First-principles data

crystal & system & functional & remark & thermodynamic charge-state transition energy (+5/+4) measured from the valence band top of amorphous InGaZnO₄ [eV] \\
\hline
an O vacancy with added S near the interface of amorphous SiO2 on amorphous InGaZnO4 & 0.8 Å into the amorphous InGaZnO4 from interface 1 & TASK & one site in one model; a metastable level in HSE06; the glass itself may hold the carrier; the passivant doesn't stay bonded at the defect; includes a wider rearrangement of the stack; an unsure charge correction; its depth differs with its charge; the same calculation in HSE06 missed its lab check & 0.94 \\